DFT results

compound & case & theory & remark & result \\
\hline
bilayer of α-In2Se3-type Ga2Se3 (fourfold side down) in AbBcA CaAbC stacking & anion positions in capital letters, lowest atomic plane first & r²SCAN+rVV10 & not checked against measurements & energy relative to AbBcA BcCaB stacking 3.5 meV per unit cell; Δφ (electrostatic potential in vacuum, above minus below) -2498.8 mV; electron transfer from the bottom layer to the top layer -1.85 ×10¹² cm⁻² \\
bilayer of α-In2Se3 (fourfold side down) midway between AbBcA BcCaB and AbBcA CaAbC stacking & anion positions in capital letters, lowest atomic plane first & r²SCAN+rVV10 & not checked against measurements; rough, as the gap is nearly or fully closed; a layer's own planes slip at some shifts, so it may keep its form only by symmetry & energy relative to AbBcA BcCaB stacking 21.91 meV per unit cell; d_int (distance between the layers' facing atomic planes) 3.244 Å; Δφ (electrostatic potential in vacuum, above minus below) -2494.0 mV \\
a bilayer of α-In2Se3-type Ga2S3 (fourfold side down) in AbBcA AbBcA stacking & sites lettered from the bottom, anions in capitals & HSE06-D3(BJ) on r²SCAN+rVV10 geometries & not checked against measurements; sensitive to the layer spacing, which this method didn't relax & energy relative to AbBcA BcCaB stacking 100.26 meV per unit cell \\
bilayer of α-In2Se3-type In2S3 (fourfold side down) in AbBcA CaAbC stacking & anion positions in capital letters, lowest atomic plane first & r²SCAN+rVV10 & not checked against measurements; rough, as the gap is nearly or fully closed; a layer's own planes slip at some shifts, so it may keep its form only by symmetry & energy relative to AbBcA BcCaB stacking -4.1 meV per unit cell; Δφ (electrostatic potential in vacuum, above minus below) -3174.0 mV; electron transfer from the bottom layer to the top layer -2.46 ×10¹² cm⁻² \\